[DFT-HSE06] As₂In₆PSb₃ (P1, no. 1), substitutional Sn impurity at the In site (site 5 of 6), substitution level 1/12 (remark: doubtful): ΔE_sub = 0.76 eV
[SevenNet-l3i5 (machine-learned potential)] As₂Mo₃P (R32, no. 155): polycrystalline transverse sound velocity = 2.707 km s⁻¹, Debye temperature from elastic constants = 359.9 K
[PET-OMat-S (machine-learned potential)] Sc4SbTe3S (Cm): VRH shear modulus G = 31.27 GPa, VRH-averaged elastic modulus E = 77.50 GPa, max. Γ phonon freq. (computed cell) = 243.2 cm-1, ΔE_mix vs. C2/m Sc₄SbTe₄ and C2/m Sc₄SbS₄ = 17.22 meV atom⁻¹, isotropic Poisson ratio (VRH) = 0.239, polycrystalline P-wave velocity = 4.251 km s⁻¹
[r2SCAN+D3(BJ)-ATM] In5Ga3Se5S3 (P3m1), Hg substituting for Ga (site 2 of 3), 16.7% Hg (remark: doubtful): total spin moment m_s of the cell = 0.102 μB, highest spin moment of any atom = 0.033 μB
[MS-B86bl] (110) FeInTi₂ surface (P4/mmm, no. 123), 4.1 Å thick film: density of states within about 0.2 eV of the Fermi energy = 0.964 states/eV per atom
[vdW-DF-C09] Ni8Sb (I4/mmm), (100) surface, 11.3 Å film: work function = 4.37 eV
[DFT-r2SCAN] Mn₃S₈Y₃ (R3̄m, no. 166), substitutional Fe impurity at the Mn site (4-fold site), substitution level 1/6 (remark: not the ground state): density of states within about 0.4 eV of the Fermi energy = 0.213 states/eV per atom, spin polarization near E_F = 26.78 %, total spin moment m_s of the cell = 29 μB, highest spin moment of any atom = 4.490 μB
[DFT-HSE06] Cl₁₁FI₂Rb₂ (P1, no. 1), intermediate pair (remark: doubtful: the cells may differ in a second way, such as a distortion that only some of them made, so their differences needn't come from the stated change): calculated largest E_g near the Fermi energy = 2.795 eV, calculated highest occupied to lowest unoccupied eigenvalue gap = 2.795 eV
[DD-PBE0] Al₃GaInN₅ (Imm2, no. 44): calculated largest E_g near the Fermi energy = 3.562 eV, calculated highest occupied to lowest unoccupied eigenvalue gap = 3.562 eV
[DFT-PBEsol] Ca5Pb3 (P63/mcm), (10-11) surface, 7.8 Å film: work function = 3.13 eV
[DFT-PBEsol] Al₆CuNiPt₂ (P3m1, no. 156), substitutional Zn impurity at the Al site (next to 3 Cu and 3 Pt), substitution level 1/24: density of states within about 0.4 eV of the Fermi energy = 0.209 states/eV per atom
[DFT (LDA)] In2GaAl2As5 (Imm2), (010) surface, 6.2 Å film (remark: doubtful: it includes the strain energy of another functional's geometry): surface formation energy = 0.83 J/m2
[DFT-HSE06] HgMg₂Se₅Zn₂ (Cm, no. 8), neutral vacant Se site (next to 3 Hg and 1 Mg), 30-atom simulation cell, with respect to the elemental phases (remark: doubtful: it includes the strain energy of another functional's geometry): energy of formation = 1.94 eV
[DFT-r2SCAN] (001) Al₇NiTi₄ surface (Immm, no. 71), 6.0 Å thick film: work function = 4.36 eV
[optPBE-vdW] (110) BiSTe surface (C2/m, no. 12), 4.1 Å thick film (remark: doubtful: so small a gap may close between the k-points): calculated bandgap = 0.08 eV
[AM05] AgBr₃Cl₃KRe (P1, no. 1): magnetic moment = 0.33 Bohr magnetons per atom